With HSE06, we obtain for a Fe_{B} center in BN (F-43m, No. 216) (charge -1, spin 2, about D2d symmetry, nucleus: B with 4 N at 1.51 to 1.59 Å, 2.59 Å from the atom with the most spin, mean of 4 alike) (remark: in a test radical the isotropic part was over 25% off the all-electron value) a smallest-magnitude principal value of the ¹¹B hyperfine tensor of 1.18 MHz, a principal ¹¹B hyperfine coupling constant with the second-largest absolute value of 1.58 MHz, a principal ¹¹B hyperfine coupling constant with the largest absolute value of 5.23 MHz and a core spin-polarisation contribution to the ¹¹B Fermi contact term of -0.03 MHz.